Relaxed structures from a DFT study of interstitial H at the coincidence interface of IrAl(110) with O-terminated α-quartz SiO2(0001)

They can include metastable forms and reference structures, such as a clean host or a free molecule. Learned potentials proposed many of the starting structures, and made any amorphous part.

A periodic cell (Al63HIr63O72Si30), relaxed in r2SCAN with the first 38 atoms held:
229
Lattice="0 8.4671 0 -14.9678 0 0 -0.5509 -0.9643 24.3807" pbc="T T T"
Al -13.237 5.798 0.03
Ir -11.654 3.869 0.143
Al -4.306 5.952 0.079
Ir -8.662 8.091 0.149
Ir -5.742 3.913 0.219
Ir -14.893 3.962 0.206
Ir -8.649 4.043 0.19
Ir -2.746 4.045 0.237
Ir -14.695 8.234 0.212
Ir -11.917 8.236 0.198
Ir -2.844 8.154 0.217
Ir -5.69 8.269 0.213
Si -12.215 1.579 21.498
Si -9.733 5.807 21.552
Si -14.733 5.739 21.717
Si -7.29 1.727 21.75
Si -2.18 1.705 21.793
Si -4.706 5.992 21.775
O -13.592 0.952 21.983
O -0.994 4.904 22.312
O -10.976 5.304 22.412
O -5.91 1.82 22.624
O -8.476 5.984 22.592
O -3.346 6.146 22.655
O -8.473 1.477 22.832
O -11.264 1.665 22.831
O -3.3 1.253 22.92
O -0.937 1.65 22.893
O -5.817 5.534 22.92
O -13.713 5.913 22.992
Al -14.182 0.908 23.604
Al -2.096 5.154 23.636
Al -4.886 0.878 23.799
Al -7.585 5.045 23.811
Al -10.874 5.057 24.145
Al -10.785 0.637 24.218
Al -1.925 0.715 24.338
Al -7.863 0.76 24.372
Al -13.235 3.764 2.091
Al -10.237 3.791 2.137
Al -10.265 8.015 2.076
Al -1.265 8.02 2.146
Ir -14.764 1.714 2.198
Ir -11.74 1.672 2.182
Ir -8.774 1.663 2.154
Ir -5.778 1.689 2.212
Ir -2.782 1.678 2.188
Al -7.262 3.802 2.174
Al -4.268 3.78 2.194
Al -1.296 3.814 2.225
Ir -14.741 5.906 2.186
Ir -11.759 5.901 2.156
Ir -8.778 5.915 2.184
Ir -5.781 5.914 2.197
Ir -2.766 5.938 2.235
Al -13.274 8.042 2.214
Al -7.26 8.008 2.168
Al -4.277 8.042 2.223
Al -13.248 1.689 4.249
Al -10.279 1.679 4.234
Al -1.281 1.689 4.25
Al -13.264 5.916 4.238
Al -10.255 5.916 4.239
Al -7.27 1.678 4.251
Al -4.272 1.685 4.269
Ir -14.742 3.796 4.305
Ir -11.76 3.802 4.274
Ir -8.766 3.779 4.284
Ir -5.777 3.799 4.303
Ir -2.781 3.804 4.308
Al -7.285 5.92 4.253
Al -4.277 5.924 4.262
Al -1.266 5.928 4.274
Ir -14.757 8.043 4.303
Ir -11.756 8.015 4.278
Ir -8.778 8.034 4.282
Ir -5.778 8.026 4.303
Ir -2.766 8.035 4.315
Ir -14.754 1.674 6.387
Ir -11.758 1.675 6.356
Ir -8.776 1.678 6.359
Ir -5.767 1.665 6.368
Ir -2.768 1.685 6.367
Al -13.267 3.799 6.419
Al -10.266 3.792 6.404
Al -7.25 3.794 6.421
Al -4.289 3.799 6.413
Al -1.261 3.8 6.423
Ir -14.752 5.926 6.38
Ir -11.764 5.912 6.356
Ir -8.762 5.9 6.367
Ir -5.777 5.919 6.371
Ir -2.771 5.911 6.372
Al -13.256 8.033 6.435
Al -10.281 8.031 6.399
Al -7.278 8.029 6.414
Al -4.251 8.03 6.423
Al -1.283 8.039 6.461
Ir -11.744 3.793 8.437
Ir -2.788 3.819 8.432
Al -10.25 5.923 8.447
Ir -8.78 8.05 8.446
Al -13.245 1.713 8.495
Al -10.29 1.671 8.538
Al -7.26 1.699 8.473
Al -4.233 1.68 8.507
Al -1.292 1.689 8.547
Ir -14.777 3.82 8.49
Ir -8.759 3.769 8.47
Ir -5.74 3.803 8.473
Al -13.291 5.901 8.517
Al -7.26 5.892 8.536
Al -4.268 5.934 8.504
Al -1.289 5.942 8.543
Ir -14.723 8.039 8.526
Ir -11.765 8.039 8.491
Ir -5.783 8.027 8.458
Ir -2.781 8.045 8.487
Ir -11.75 5.82 10.446
Ir -14.715 1.727 10.513
Ir -5.72 1.656 10.468
Ir -8.786 5.977 10.531
Al -7.277 -0.417 10.572
Ir -2.822 1.474 10.642
Ir -11.746 1.744 10.597
Ir -8.715 1.709 10.582
Al -10.235 3.842 10.629
Ir -14.782 5.878 10.577
Ir -5.764 5.878 10.557
Ir -2.804 6.118 10.581
Ir -13.273 -0.425 10.888
Ir -4.081 3.805 10.921
Ir -1.425 3.776 10.887
Al -7.169 3.674 11.121
Al -13.281 3.749 11.196
Al -10.501 7.889 11.169
Al -4.483 7.912 11.342
Al -1.016 -0.378 11.358
H -8.321 1.13 12.042
Al -7.264 5.901 12.534
Al -10.207 1.712 12.601
Al -4.556 1.808 12.613
Al -12.866 6.081 12.589
Al -2.121 5.179 12.818
Al -1.068 2.236 12.881
O -10.384 -0.046 13.017
O -7.539 4.167 12.989
O -13.149 4.302 13.008
O -4.833 0.009 13.112
O -1.083 0.308 13.124
O -2.236 3.677 13.831
O -9.582 2.648 13.893
O -6.856 6.873 13.862
O -14.748 2.482 14.021
O -2.034 6.499 13.956
O -12.164 6.712 14.026
O -4.52 2.469 14.188
Si -8.462 3.712 14.303
Si -5.819 -0.491 14.36
Si -13.757 3.655 14.42
Si -11.152 7.886 14.393
Si -1.367 7.857 14.485
O -6.672 0.764 14.901
Si -3.502 3.483 14.867
O -9.175 5.054 14.854
O -11.924 0.704 14.983
O -14.525 4.906 15.091
O -4.249 4.88 15.171
O -2.256 0.424 15.368
O -12.592 3.158 15.437
O -7.441 3.192 15.443
O -15.061 7.439 15.425
O -10.008 7.443 15.446
O -4.902 7.405 15.556
Si -6.938 1.806 16.103
Si -9.477 6.058 16.087
Si -12.076 1.799 16.161
O -2.829 2.905 16.209
Si -14.574 6.083 16.19
Si -4.487 6.031 16.282
Si -2.237 1.458 16.612
O -10.643 2.021 16.871
O -13.127 6.311 16.858
O -8.123 6.31 16.928
O -5.588 2.038 16.966
O -8.1 1.248 17.073
O -10.617 5.462 17.067
O -3.121 6.294 17.079
O -0.75 1.683 17.154
O -13.128 1.28 17.28
O -5.622 5.582 17.338
O -0.628 5.612 17.362
O -3.243 0.921 17.751
Si -9.495 1.442 17.854
Si -11.997 5.736 17.864
Si -7.077 5.732 18.011
Si -14.478 1.442 18.148
Si -2.026 5.799 18.141
Si -4.689 1.494 18.193
O -9.891 0.001 18.464
O -12.446 4.331 18.521
O -7.528 4.277 18.542
O -5.434 0.248 18.864
O -2.515 4.441 18.877
O -14.789 0.106 19.007
O -11.806 6.816 19.046
O -9.318 2.469 19.089
O -14.364 2.69 19.166
O -4.48 2.69 19.26
O -7.023 6.709 19.306
O -1.881 6.931 19.274
Si -10.81 -0.552 19.677
Si -8.442 3.655 19.721
Si -13.308 3.764 19.765
Si -3.518 3.777 19.949
Si -6.237 -0.54 19.998
Si -0.911 -0.502 20.03
O -11.607 0.685 20.304
O -9.395 4.774 20.351
O -14.105 4.987 20.444
O -1.888 0.638 20.646
O -4.485 4.876 20.641
O -7.245 0.462 20.743
O -12.378 3.066 20.875
O -7.487 3.084 20.905
O -9.941 7.25 20.853
O -2.632 3.071 21.111
O -5.171 7.371 21.098
O -15.153 7.219 21.247

A periodic cell (Al63HIr63O72Si30), relaxed in r2SCAN with the first 38 atoms held:
229
Lattice="0 8.4671 0 -14.9678 0 0 -0.5509 -0.9643 24.3807" pbc="T T T"
Al -13.237 5.798 0.03
Ir -11.654 3.869 0.143
Al -4.306 5.952 0.079
Ir -8.662 8.091 0.149
Ir -5.742 3.913 0.219
Ir -14.893 3.962 0.206
Ir -8.649 4.043 0.19
Ir -2.746 4.045 0.237
Ir -14.695 8.234 0.212
Ir -11.917 8.236 0.198
Ir -2.844 8.154 0.217
Ir -5.69 8.269 0.213
Si -12.215 1.579 21.498
Si -9.733 5.807 21.552
Si -14.733 5.739 21.717
Si -7.29 1.727 21.75
Si -2.18 1.705 21.793
Si -4.706 5.992 21.775
O -13.592 0.952 21.983
O -0.994 4.904 22.312
O -10.976 5.304 22.412
O -5.91 1.82 22.624
O -8.476 5.984 22.592
O -3.346 6.146 22.655
O -8.473 1.477 22.832
O -11.264 1.665 22.831
O -3.3 1.253 22.92
O -0.937 1.65 22.893
O -5.817 5.534 22.92
O -13.713 5.913 22.992
Al -14.182 0.908 23.604
Al -2.096 5.154 23.636
Al -4.886 0.878 23.799
Al -7.585 5.045 23.811
Al -10.874 5.057 24.145
Al -10.785 0.637 24.218
Al -1.925 0.715 24.338
Al -7.863 0.76 24.372
Al -13.238 3.765 2.09
Al -10.24 3.792 2.136
Al -10.267 8.016 2.075
Al -1.268 8.022 2.146
Ir -14.768 1.715 2.198
Ir -11.744 1.672 2.182
Ir -8.778 1.665 2.151
Ir -5.78 1.69 2.212
Ir -2.784 1.68 2.188
Al -7.264 3.803 2.173
Al -4.269 3.782 2.193
Al -1.298 3.816 2.226
Ir -14.745 5.907 2.185
Ir -11.762 5.903 2.156
Ir -8.781 5.917 2.182
Ir -5.783 5.915 2.196
Ir -2.769 5.939 2.236
Al -13.277 8.043 2.213
Al -7.262 8.011 2.168
Al -4.278 8.044 2.223
Al -13.254 1.692 4.249
Al -10.284 1.682 4.234
Al -13.269 5.918 4.238
Al -10.259 5.918 4.237
Al -7.289 5.923 4.25
Al -7.276 1.681 4.25
Al -4.275 1.688 4.268
Al -1.287 1.691 4.252
Ir -14.747 3.798 4.304
Ir -11.766 3.805 4.273
Ir -8.771 3.782 4.279
Ir -5.78 3.802 4.301
Ir -2.786 3.806 4.308
Al -4.28 5.928 4.261
Al -1.27 5.931 4.275
Ir -14.762 8.046 4.303
Ir -11.762 8.016 4.28
Ir -8.783 8.04 4.277
Ir -5.782 8.03 4.303
Ir -2.771 8.038 4.317
Ir -14.76 1.68 6.386
Ir -11.767 1.679 6.356
Ir -8.783 1.683 6.357
Ir -5.773 1.67 6.368
Ir -2.78 1.689 6.37
Al -13.273 3.801 6.424
Al -10.273 3.797 6.402
Al -7.256 3.8 6.412
Al -4.295 3.803 6.412
Al -1.269 3.804 6.423
Ir -14.756 5.929 6.379
Ir -11.771 5.909 6.36
Ir -8.769 5.909 6.351
Ir -5.781 5.924 6.37
Ir -2.778 5.916 6.372
Al -13.263 8.037 6.434
Al -10.288 8.033 6.398
Al -7.283 8.032 6.411
Al -4.261 8.036 6.43
Al -1.289 8.043 6.463
Ir -8.761 3.808 8.443
Ir -2.8 3.825 8.431
Al -10.256 5.927 8.448
Ir -8.788 8.042 8.434
Al -13.254 1.713 8.503
Al -10.303 1.677 8.522
Al -7.273 1.703 8.46
Al -4.255 1.685 8.524
Al -1.306 1.692 8.539
Ir -14.785 3.824 8.489
Ir -11.747 3.791 8.451
Ir -5.747 3.805 8.47
Al -13.296 5.91 8.515
Al -7.263 5.904 8.53
Al -4.277 5.941 8.503
Al -1.296 5.95 8.538
Ir -11.771 8.044 8.488
Ir -5.797 8.031 8.468
Ir -14.73 8.051 8.514
Ir -2.793 8.052 8.491
Ir -11.751 5.837 10.447
Ir -14.763 1.736 10.497
Ir -8.796 1.683 10.492
Ir -5.775 1.661 10.482
Ir -8.772 5.953 10.526
Al -7.319 -0.391 10.615
Ir -2.839 1.477 10.643
Ir -11.794 1.789 10.609
Al -10.235 3.842 10.639
Ir -14.79 5.886 10.558
Ir -5.772 5.871 10.556
Ir -2.809 6.126 10.578
Ir -4.103 3.814 10.909
Ir -1.448 3.784 10.882
Ir -13.291 8.022 10.951
Al -7.232 3.633 11.148
Al -10.416 7.9 11.129
Al -13.334 3.784 11.183
Al -4.505 7.917 11.324
Al -1.022 -0.373 11.367
H -12.671 0.846 11.917
Al -7.268 5.892 12.534
Al -9.991 1.667 12.586
Al -4.577 1.809 12.606
Al -12.844 6.104 12.613
Al -2.141 5.175 12.817
Al -1.082 2.241 12.881
O -10.35 -0.052 12.999
O -7.521 4.161 13.006
O -13.167 4.323 12.999
O -4.843 0.007 13.101
O -1.106 0.313 13.131
O -2.236 3.668 13.83
O -9.485 2.585 13.935
O -6.857 6.866 13.861
O -14.741 2.48 14
O -2.037 6.492 13.954
O -12.088 6.677 14.044
O -4.52 2.461 14.184
Si -8.413 3.7 14.336
Si -5.821 -0.495 14.355
Si -13.751 3.65 14.41
Si -11.101 7.879 14.386
Si -1.37 7.85 14.486
O -6.666 0.759 14.91
Si -3.501 3.47 14.867
O -9.163 5.024 14.876
O -11.897 0.676 14.987
O -14.517 4.888 15.109
O -4.242 4.87 15.173
O -2.255 0.405 15.387
O -12.577 3.138 15.41
O -15.054 7.426 15.411
O -9.943 7.448 15.431
O -7.377 3.209 15.473
O -4.897 7.395 15.546
Si -12.059 1.787 16.148
Si -6.91 1.802 16.116
Si -9.454 6.056 16.09
O -2.826 2.892 16.207
Si -14.569 6.078 16.192
Si -4.478 6.026 16.279
Si -2.223 1.451 16.618
O -10.63 2.021 16.865
O -13.123 6.315 16.859
O -8.102 6.302 16.934
O -5.556 2.015 16.972
O -8.083 1.258 17.083
O -0.73 1.688 17.138
O -10.609 5.485 17.066
O -3.11 6.295 17.071
O -13.114 1.277 17.272
O -5.603 5.579 17.346
O -0.621 5.617 17.368
O -3.21 0.923 17.777
Si -9.485 1.446 17.854
Si -11.99 5.746 17.864
Si -7.059 5.726 18.018
Si -14.463 1.443 18.139
Si -2.022 5.801 18.141
Si -4.664 1.484 18.208
O -9.881 0.005 18.466
O -12.434 4.34 18.524
O -7.513 4.273 18.551
O -5.41 0.236 18.873
O -2.514 4.442 18.875
O -14.789 0.111 19.001
O -11.804 6.826 19.047
O -9.316 2.475 19.089
O -14.349 2.692 19.156
O -4.475 2.686 19.271
O -7.012 6.706 19.312
O -1.88 6.933 19.274
Si -10.804 -0.546 19.678
Si -8.439 3.657 19.724
Si -13.3 3.768 19.763
Si -6.23 -0.54 20.003
Si -0.908 -0.499 20.027
Si -3.514 3.779 19.952
O -11.603 0.689 20.305
O -9.393 4.778 20.348
O -14.104 4.985 20.444
O -1.885 0.639 20.646
O -4.483 4.879 20.639
O -7.241 0.468 20.736
O -12.376 3.067 20.876
O -7.49 3.087 20.912
O -9.939 7.251 20.855
O -2.628 3.074 21.114
O -5.171 7.376 21.11
O -15.15 7.219 21.243

A slab (Al63HIr63O72Si30), relaxed in r2SCAN with the first 38 atoms held:
229
Lattice="0 8.4671 0 -14.9678 0 0 0 0 37.18" pbc="T T F"
Si -12.215 1.579 15.008
Si -9.733 5.807 15.061
Si -14.733 5.739 15.227
Si -7.29 1.727 15.259
Si -2.18 1.705 15.303
Si -4.706 5.992 15.285
O -13.592 0.952 15.493
O -0.994 4.904 15.822
O -10.976 5.304 15.922
O -5.91 1.82 16.134
O -8.476 5.984 16.102
O -3.346 6.146 16.165
O -8.473 1.477 16.342
O -11.264 1.665 16.34
O -3.3 1.253 16.43
O -0.937 1.65 16.403
O -5.817 5.534 16.43
O -13.713 5.913 16.502
Al -14.182 0.908 17.114
Al -2.096 5.154 17.146
Al -4.886 0.878 17.309
Al -7.585 5.045 17.321
Al -10.785 0.637 17.728
Al -10.874 5.057 17.655
Al -1.925 0.715 17.847
Al -7.863 0.76 17.882
Al -13.788 4.834 17.921
Ir -12.205 2.905 18.034
Al -4.857 4.988 17.969
Ir -9.213 7.127 18.039
Ir -6.293 2.949 18.109
Ir -0.476 2.998 18.096
Ir -9.199 3.079 18.081
Ir -3.297 3.081 18.127
Ir -3.395 7.19 18.108
Ir -12.468 7.272 18.088
Ir -6.241 7.305 18.103
Ir -0.278 7.27 18.103
O -8.783 2.973 6.511
O -11.352 7.25 6.539
O -6.068 7.251 6.506
O -13.94 2.916 6.643
O -3.561 3.073 6.627
O -1.344 7.323 6.618
O -4.602 2.25 7.548
O -7.074 6.504 7.526
O -12.173 6.41 7.647
O -2.258 6.452 7.623
O -9.659 2.238 7.652
O -14.81 2.133 7.753
Si -8.688 3.485 8.042
Si -11.265 7.683 8.095
Si -6.127 7.717 8.052
Si -13.86 3.381 8.19
Si -3.711 3.448 8.192
Si -1.346 7.67 8.198
O -6.766 0.637 8.501
O -9.306 4.87 8.516
O -11.973 0.528 8.651
O -14.52 4.74 8.696
O -4.416 4.789 8.687
O -2.05 0.507 8.784
O -7.415 3.15 8.979
O -9.954 7.38 8.991
O -12.584 3.052 9.118
O -4.96 7.347 9.104
O -0.108 7.288 9.157
O -2.58 3.051 9.273
Si -6.921 1.759 9.642
Si -9.426 6.001 9.655
Si -12.031 1.679 9.776
Si -14.522 5.912 9.802
Si -4.468 5.964 9.783
Si -2.072 1.652 9.912
O -10.563 1.951 10.392
O -5.516 2.027 10.405
O -13.037 6.183 10.368
O -3.012 6.206 10.443
O -7.994 6.259 10.367
O -0.609 1.883 10.55
O -8.013 1.248 10.713
O -10.498 5.494 10.755
O -13.053 1.203 10.944
O -0.546 5.468 11.014
O -5.508 5.553 10.953
O -3.106 1.203 11.082
Si -9.444 1.413 11.431
Si -11.936 5.699 11.453
Si -7.003 5.727 11.533
Si -4.59 1.521 11.633
Si -2.014 5.74 11.629
Si -14.475 1.466 11.661
O -9.861 8.439 12.018
O -12.392 4.293 12.091
O -7.498 4.297 12.092
O -5.232 0.207 12.311
O -2.579 4.405 12.344
O -14.942 0.13 12.436
O -9.311 2.477 12.637
O -11.837 6.823 12.606
O -14.355 2.673 12.726
O -1.957 6.905 12.743
O -4.506 2.666 12.772
O -6.984 6.783 12.764
Si -10.816 7.914 13.216
Si -8.434 3.673 13.255
Si -13.298 3.753 13.312
Si -6.14 7.972 13.446
Si -3.546 3.759 13.459
Si -0.986 7.942 13.508
O -11.605 0.706 13.804
O -9.402 4.803 13.839
O -14.095 4.983 13.963
O -7.147 0.54 14.161
O -1.943 0.604 14.17
O -4.498 4.86 14.161
O -12.371 3.077 14.431
O -9.95 7.266 14.4
O -7.51 3.116 14.464
O -2.626 3.065 14.601
O -5.148 7.372 14.591
O -0.203 7.199 14.694
Ir -9.327 0.696 20.05
Al -13.788 2.795 19.975
Al -10.787 2.823 20.023
Al -10.815 7.046 19.962
Al -1.823 7.048 20.031
Ir -12.288 0.703 20.076
Ir -6.334 0.718 20.11
Ir -3.338 0.709 20.079
Ir -0.349 0.744 20.088
Al -7.813 2.834 20.064
Al -4.823 2.81 20.081
Al -1.85 2.844 20.112
Ir -12.31 4.933 20.052
Ir -9.328 4.949 20.082
Ir -6.336 4.947 20.096
Ir -0.327 4.939 20.077
Ir -3.324 4.967 20.132
Al -7.813 7.04 20.059
Al -13.822 7.07 20.101
Al -4.83 7.072 20.112
Al -13.792 0.719 22.129
Al -10.829 0.709 22.132
Al -7.831 0.707 22.142
Al -1.841 0.714 22.13
Al -13.818 4.942 22.126
Al -10.804 4.946 22.131
Al -4.828 0.711 22.157
Ir -12.309 2.832 22.169
Ir -9.319 2.81 22.184
Ir -6.333 2.827 22.208
Ir -3.339 2.83 22.199
Ir -0.327 2.821 22.191
Al -7.837 4.949 22.155
Al -4.835 4.949 22.157
Al -1.821 4.951 22.163
Ir -12.303 7.044 22.178
Ir -9.333 7.066 22.186
Ir -6.335 7.054 22.208
Ir -3.325 7.055 22.211
Ir -0.343 7.07 22.187
Ir -12.308 0.708 24.271
Ir -9.327 0.706 24.285
Ir -6.337 0.695 24.275
Ir -3.331 0.692 24.253
Ir -0.327 0.701 24.257
Al -13.808 2.826 24.292
Al -10.821 2.822 24.28
Al -7.815 2.829 24.303
Al -4.828 2.823 24.297
Al -1.833 2.818 24.286
Ir -12.312 4.934 24.264
Ir -9.32 4.936 24.28
Ir -6.325 4.947 24.301
Ir -3.33 4.929 24.286
Ir -0.338 4.941 24.275
Al -4.817 7.049 24.31
Al -13.805 7.057 24.278
Al -10.831 7.061 24.306
Al -7.839 7.055 24.298
Al -1.827 7.052 24.322
Ir -0.339 2.822 26.347
Al -13.818 0.71 26.397
Al -10.822 0.704 26.437
Al -7.819 0.712 26.406
Al -4.857 0.691 26.371
Al -1.79 0.685 26.366
Ir -3.329 2.743 26.35
Ir -12.294 2.816 26.368
Ir -9.319 2.827 26.378
Ir -6.323 2.826 26.373
Al -13.812 4.937 26.393
Al -7.819 4.94 26.443
Al -4.777 4.922 26.448
Al -1.884 4.931 26.432
Al -10.823 4.952 26.382
Ir -12.334 7.07 26.387
Ir -9.33 7.061 26.39
Ir -6.343 7.051 26.388
Ir -3.329 7.066 26.373
Ir -0.302 7.054 26.385
Ir -3.322 0.625 28.381
Ir -12.334 4.893 28.416
Ir -0.333 4.904 28.419
Ir -9.321 0.72 28.496
Ir -6.269 0.743 28.467
Ir -12.319 0.792 28.483
Ir -0.38 0.807 28.456
Al -7.781 2.786 28.547
Ir -9.323 4.97 28.491
Ir -6.319 4.982 28.505
Al -13.849 2.82 28.574
Al -10.803 2.904 28.553
Ir -3.335 5.222 28.553
Al -10.938 7.007 28.576
Al -4.921 7.11 28.643
Al -7.81 7.157 28.574
Ir -2.007 2.943 28.738
Al -1.614 7.088 28.656
Ir -4.664 2.94 28.756
Ir -13.839 7.152 28.988
Al -13.794 5.208 30.341
Al -10.809 0.757 30.371
Al -4.755 1.177 30.419
Al -1.914 1.202 30.426
Al -7.847 4.975 30.372
H -13.827 7.799 30.421
Al -3.324 3.64 30.671

A slab (Al63HIr63O72Si30), relaxed in r2SCAN with the first 38 atoms held:
229
Lattice="0 8.4671 0 -14.9678 0 0 0 0 37.18" pbc="T T F"
Si -12.215 1.579 15.008
Si -9.733 5.807 15.061
Si -14.733 5.739 15.227
Si -7.29 1.727 15.259
Si -2.18 1.705 15.303
Si -4.706 5.992 15.285
O -13.592 0.952 15.493
O -0.994 4.904 15.822
O -10.976 5.304 15.922
O -5.91 1.82 16.134
O -8.476 5.984 16.102
O -3.346 6.146 16.165
O -8.473 1.477 16.342
O -11.264 1.665 16.34
O -3.3 1.253 16.43
O -0.937 1.65 16.403
O -5.817 5.534 16.43
O -13.713 5.913 16.502
Al -14.182 0.908 17.114
Al -2.096 5.154 17.146
Al -4.886 0.878 17.309
Al -7.585 5.045 17.321
Al -10.785 0.637 17.728
Al -10.874 5.057 17.655
Al -1.925 0.715 17.847
Al -7.863 0.76 17.882
Al -13.788 4.834 17.921
Ir -12.205 2.905 18.034
Al -4.857 4.988 17.969
Ir -9.213 7.127 18.039
Ir -6.293 2.949 18.109
Ir -0.476 2.998 18.096
Ir -9.199 3.079 18.081
Ir -3.297 3.081 18.127
Ir -3.395 7.19 18.108
Ir -12.468 7.272 18.088
Ir -6.241 7.305 18.103
Ir -0.278 7.27 18.103
O -8.784 2.973 6.51
O -11.351 7.251 6.538
O -6.068 7.251 6.505
O -13.939 2.915 6.642
O -3.561 3.072 6.626
O -1.344 7.323 6.617
O -4.602 2.249 7.547
O -7.073 6.502 7.525
O -12.173 6.41 7.645
O -2.258 6.451 7.622
O -9.659 2.237 7.651
O -14.809 2.132 7.752
Si -8.687 3.484 8.041
Si -11.264 7.682 8.094
Si -6.127 7.716 8.052
Si -13.86 3.381 8.189
Si -3.711 3.447 8.191
Si -1.346 7.67 8.197
O -6.766 0.635 8.501
O -9.306 4.869 8.515
O -11.972 0.527 8.651
O -14.52 4.739 8.695
O -4.415 4.788 8.686
O -2.049 0.506 8.783
O -7.415 3.149 8.977
O -9.953 7.379 8.989
O -12.583 3.052 9.117
O -4.96 7.346 9.103
O -0.108 7.288 9.155
O -2.579 3.051 9.272
Si -6.921 1.759 9.641
Si -9.426 6 9.655
Si -12.031 1.678 9.775
Si -14.522 5.912 9.801
Si -4.467 5.964 9.782
Si -2.071 1.652 9.911
O -10.563 1.95 10.391
O -5.516 2.027 10.403
O -13.037 6.183 10.367
O -3.011 6.206 10.442
O -7.993 6.259 10.366
O -0.609 1.882 10.549
O -8.012 1.249 10.713
O -10.497 5.494 10.754
O -13.052 1.203 10.943
O -0.545 5.468 11.013
O -5.507 5.553 10.953
O -3.105 1.202 11.081
Si -9.444 1.414 11.43
Si -11.935 5.699 11.453
Si -7.002 5.727 11.533
Si -4.589 1.521 11.632
Si -2.013 5.74 11.628
Si -14.474 1.467 11.661
O -9.86 8.439 12.018
O -12.391 4.293 12.091
O -7.498 4.298 12.092
O -5.232 0.208 12.311
O -2.578 4.405 12.344
O -14.941 0.13 12.437
O -9.311 2.477 12.636
O -11.837 6.824 12.604
O -14.354 2.674 12.725
O -1.956 6.906 12.741
O -4.505 2.667 12.77
O -6.984 6.784 12.763
Si -10.816 7.914 13.216
Si -8.434 3.673 13.254
Si -13.298 3.753 13.312
Si -6.139 7.972 13.446
Si -3.545 3.76 13.458
Si -0.986 7.943 13.507
O -11.605 0.706 13.804
O -9.402 4.803 13.839
O -14.095 4.983 13.963
O -7.146 0.54 14.161
O -1.943 0.604 14.17
O -4.498 4.86 14.161
O -12.371 3.077 14.431
O -9.951 7.266 14.399
O -7.51 3.116 14.464
O -2.626 3.064 14.601
O -5.148 7.372 14.59
O -0.203 7.199 14.694
Al -13.787 2.794 19.975
Al -10.786 2.822 20.024
Al -10.814 7.044 19.961
Al -1.824 7.047 20.029
Ir -12.286 0.702 20.075
Ir -9.325 0.694 20.053
Ir -6.335 0.718 20.113
Ir -3.34 0.709 20.08
Ir -0.349 0.744 20.086
Al -7.813 2.833 20.066
Al -4.825 2.809 20.082
Al -1.851 2.843 20.111
Ir -12.308 4.931 20.051
Ir -9.327 4.948 20.085
Ir -6.336 4.946 20.098
Ir -0.328 4.938 20.074
Ir -3.326 4.966 20.132
Al -7.813 7.039 20.06
Al -13.822 7.069 20.099
Al -4.832 7.071 20.113
Al -13.792 0.718 22.125
Al -10.828 0.707 22.132
Al -7.831 0.706 22.147
Al -1.841 0.714 22.128
Al -13.818 4.94 22.122
Al -10.802 4.943 22.132
Al -4.831 0.71 22.161
Ir -12.308 2.83 22.167
Ir -9.318 2.808 22.19
Ir -6.334 2.826 22.213
Ir -3.34 2.829 22.2
Ir -0.327 2.82 22.189
Al -7.836 4.947 22.161
Al -4.836 4.948 22.16
Al -1.822 4.949 22.161
Ir -12.301 7.041 22.172
Ir -9.331 7.063 22.192
Ir -6.336 7.052 22.211
Ir -3.326 7.054 22.21
Ir -0.344 7.069 22.18
Ir -12.307 0.703 24.264
Ir -9.327 0.705 24.291
Ir -6.34 0.694 24.282
Ir -3.329 0.692 24.253
Ir -0.327 0.699 24.251
Al -13.807 2.824 24.288
Al -10.822 2.82 24.285
Al -7.815 2.827 24.313
Al -4.827 2.822 24.301
Al -1.83 2.817 24.285
Ir -12.31 4.933 24.257
Ir -9.32 4.931 24.295
Ir -6.326 4.946 24.306
Ir -3.33 4.927 24.288
Ir -0.339 4.941 24.266
Al -4.815 7.048 24.31
Al -13.806 7.055 24.261
Al -10.828 7.06 24.303
Al -7.84 7.055 24.305
Al -1.829 7.052 24.316
Ir -0.335 2.821 26.342
Al -13.817 0.718 26.394
Al -10.831 0.702 26.447
Al -7.825 0.714 26.43
Al -4.848 0.692 26.366
Al -1.78 0.685 26.367
Ir -3.323 2.743 26.355
Ir -12.295 2.811 26.362
Ir -9.323 2.805 26.402
Ir -6.321 2.826 26.378
Al -13.811 4.928 26.38
Al -10.832 4.949 26.386
Al -7.821 4.937 26.449
Al -1.878 4.931 26.431
Ir -12.345 7.069 26.367
Ir -9.336 7.072 26.404
Ir -6.339 7.053 26.389
Ir -3.326 7.067 26.373
Ir -0.297 7.053 26.362
Al -4.772 4.921 26.453
Ir -3.312 0.633 28.379
Ir -12.349 4.885 28.408
Ir -0.319 4.906 28.402
Ir -6.246 0.75 28.46
Ir -12.32 0.811 28.493
Ir -0.361 0.817 28.466
Al -7.77 2.805 28.546
Ir -9.336 4.994 28.493
Ir -6.318 4.988 28.511
Al -7.799 7.157 28.539
Ir -9.308 0.748 28.591
Al -13.85 2.835 28.605
Al -10.814 2.917 28.57
Ir -3.328 5.229 28.553
Al -10.993 7.016 28.568
Al -1.602 7.096 28.648
Ir -1.995 2.949 28.746
Al -4.91 7.115 28.65
Ir -4.654 2.946 28.764
Ir -13.831 7.141 28.834
H -9.098 0.228 30.131
Al -4.728 1.179 30.424
Al -1.886 1.195 30.427
Al -7.857 5.001 30.37
Al -13.797 5.351 30.363
Al -11.02 0.822 30.496
Al -3.304 3.639 30.679
